Computed values

Pt2Si2SO5 in Cm was studied in r2SCAN+rVV10 (remark: doubtful: the cell and its end members may not have kept one structure), where its enthalpy of mixing ΔH_mix from the C2/m end members PtSiS3 and PtSiO3 equals 152.8 meV per atom.